Simulation summary

Task: estimate the HSE06 hybrid DFT result for RbZnInAs2(100) (C2/m, No. 12) (film thickness 13.5 Å).
Answer: electron affinity 3.10 eV

Task: estimate the DFT (PBEsol) result for Co_Rh in NaRhSe2 (R-3m, No. 166) (1 of 7 replaced).
Answer: ΔE_sub 0.39 eV

Task: estimate the HSE06 hybrid DFT result for H_i^× in Au2AgCuIn2 (P-4m2, No. 115) (24-atom cell, μi = μi(pure element)) (remark: doubtful: it includes the strain energy of another functional's geometry).
Answer: formation enthalpy 0.88 eV

Q: What does r2SCAN+D3(BJ) give for an ultrathin sheet of β-TeI (2-layer-thick film)?
A: The cleavage energy Ecl is 0.25 J m-2.

Q: What does PET-OMAD-S (machine-learned potential) give for LaCdIn2Al4 (P4/mmm, No. 123)?
A: The maximum zone-centre phonon frequency ω_max of the modelled cell is 283.9 cm⁻¹.

Task: estimate the r2SCAN meta-GGA result for Al5N4P (Imm2, No. 44).
Answer: V/N 11.9 A^3/atom

Q: What does HSE03 give for Nb substituting for W in W3Ru (Pm-3n) (1 in 24)?
A: The DOS near EF (about ±0.4 eV) is 0.807 states/eV per atom.

Task: estimate the HSE06 hybrid DFT result for Zn3Al(110) (P4/mmm, No. 123) (film thickness 11.8 Å).
Answer: WF 4.44 eV

Task: estimate the DFT (PBEsol) result for the (100) surface of Zr2PdGe2 (P4/mbm) (9.9 Å film).
Answer: WF 3.57 eV

Q: What does optB86b-vdW give for NaCdAs (Pnma, No. 62)?
A: The computed HOMO-LUMO gap is 0.000 eV.

Task: estimate the r2SCAN meta-GGA result for Se_Te (site 2 of 4) in Cd3Hg3S2Te4 (Pm, No. 6) (1 of 8 replaced).
Answer: ΔE_sub -0.23 eV

Task: estimate the DFT (PBEsol) result for CuBS2 (P21).
Answer: G_Hill 39.92 GPa, E_VRH 101.1 GPa, νH 0.267, longitudinal sound speed in the polycrystalline material 5.754 km s⁻¹, transverse sound velocity vt of the polycrystalline aggregate 3.244 km s⁻¹ and Debye characteristic temperature from elastic data 434.2 K

Task: estimate the HSEsol result for AuCuSn2(10-10) (P-3m1, No. 164) (film thickness 3.7 Å) (remark: doubtful: it includes the strain energy of another functional's geometry).
Answer: E_surf 0.67 J m-2

Task: estimate the DFT-LDA result for Ti2PdN (R-3m) (remark: doubtful: the average over energy may be far from the value at the Fermi level itself, and can even change the other way).
Answer: DOS near EF (about ±0.4 eV) 0.691 states/eV per atom

Q: What does HSE06 hybrid DFT give for a neutral N-on-P antisite in Ga3NP2 (I-4m2) (30-atom cell, from the pure elements) (remark: doubtful: it includes the strain energy of another functional's geometry)?
A: The formation enthalpy is 0.28 eV.

Q: What does WC give for SrCu2Se2 (P-3m1) (remark: doubtful: it includes the strain energy of another functional's geometry)?
A: The E_form is -0.84 eV atom⁻¹.

Task: estimate the r2SCAN meta-GGA result for Hg3SeTe2 (Imm2, No. 44).
Answer: a 4.565 angstrom, cell length b 13.69 angstrom, c-axis lattice parameter 6.421 angstrom, volumetric mass density 7.747 g/cc, mean NN distance 2.737 angstrom and shortest interatomic distance 2.679 angstrom

Task: estimate the r2SCAN+rVV10 result for Hf3CoGe2(100) (Pnma, No. 62) (film thickness 5.3 Å).
Answer: E_surf 2.14 J m-2

Task: estimate the SevenNet-l3i5 (machine-learned potential) result for Ba2Ta5Nb3O12 (Fmmm).
Answer: E_form -2.40 eV atom⁻¹

Q: What does r2SCAN meta-GGA give for Va_In^× in Ag9In2Ga (P4/mmm, No. 123) (periodic cell with 24 atoms)?
A: The avg. 1NN radial relaxation around the defect (+ outward, − inward) is -0.040 angstrom and the greatest distance moved by any host atom is 0.069 angstrom.

Task: estimate the HSE06 hybrid DFT result for Zr4Al(110) (I4/m, No. 87) (film thickness 5.0 Å).
Answer: WF 3.28 eV

Task: estimate the DFT (PBEsol) result for As substituting for O (site 3 of 4) in Bi2Al4O9 (Pbam) (1 in 18).
Answer: total magnetization of the cell 1 μB and maximum atom-resolved spin moment 0.394 μB

Q: What does HSE06 hybrid DFT give for the (10-10) surface of GaBiTe2 (R-3m) (7.6 Å film)?
A: The computed energy band gap is 0.71 eV.

Task: estimate the r2SCAN+rVV10 result for the (010) surface of Si (P21/m) (3.8 Å film, hydrogen-capped).
Answer: electron affinity 2.55 eV

Task: estimate the HSE06 hybrid DFT result for Va_N^× (site 1 of 3) in Ti8C3N5 (P-1, No. 2) (periodic cell with 32 atoms).
Answer: DOS near EF (about ±0.4 eV) 0.265 states/eV per atom

Task: estimate the r2SCAN meta-GGA result for N_O (next to 2 Cd, 1 Mg and 1 Zn) in ordered Mg0.25Cd0.25Zn0.5O (Pm, No. 6) (x_N = 12.5%).
Answer: total magnetization of the cell 1 μB and maximum atom-resolved spin moment 0.509 μB

Task: estimate the r2SCAN meta-GGA result for Ge8Sn4SeSTe10 (Cm, No. 8) (remark: doubtful).
Answer: effective mass of electrons 0.23 m0

Task: estimate the DFT (PBEsol) result for Ru(110) (Fm-3m, No. 225) (film thickness 16.0 Å).
Answer: E_surf 3.18 J m-2

Task: estimate the rev-vdW-DF2 result for Sn3SSe5 (P31m, No. 157).
Answer: effective mass of electrons 0.28 m0

Q: What does r2SCAN meta-GGA give for Te_As^× in Sr4As2Te (I4_1/amd, No. 141) (periodic cell with 28 atoms)?
A: The avg. 1NN radial relaxation around the defect (+ outward, − inward) is 0.189 angstrom and the greatest distance moved by any host atom is 0.217 angstrom.

Task: estimate the SevenNet-l3i5 (machine-learned potential) result for BaSr8Ca4 (I4/m).
Answer: bulk modulus K 13 GPa

Task: estimate the DFT (PBEsol) result for Cu_i^× in LaMnSbO6 (P312, No. 149) (periodic cell with 27 atoms).
Answer: greatest distance moved by any host atom 0.167 angstrom